Calculated properties

AmK5Mo4O16 in P2/m by r2SCAN meta-GGA => average net Bader charge per K atom 0.88 e, average net Bader charge per Am atom 2.21 e, average net Bader charge per Mo atom 2.69 e, average net Bader charge per O atom -1.09 e
Cr3IrN in Pm-3m by r2SCAN meta-GGA => Cr 3d projected DOS at the Fermi level (states/eV per Cr atom) 0.65, Ir 5d projected DOS at the Fermi level (states/eV per Ir atom) 0.56, N 2p projected DOS at the Fermi level (states/eV per N atom) 0.20